{"formula": "Rb2KAu3Sb2", "sg": "R-3m", "xc": "r²SCAN+rVV10", "lowest optical vibration at Γ [cm⁻¹]": 28, "highest vibration at Γ, with the longitudinal shift [cm⁻¹]": 195}